Computed values

## magnesium germanium nitride (space group I-42d), nitrogen vacancy (V_N), in equilibrium with the phases into which the crystal would decompose
r²SCAN with HSE06 band edges results
ΔEf(q = +3) with the Fermi energy at the VBM: -1.02 eV
ΔEf(q = +2) with the Fermi energy at the VBM: -0.74 eV
ΔEf(q = +1) with the Fermi energy at the VBM: -0.31 eV
ΔEf(q = 0) with the Fermi energy at the VBM: 2.40 eV
ΔEf(q = -1) with the Fermi energy at the VBM: 5.68 eV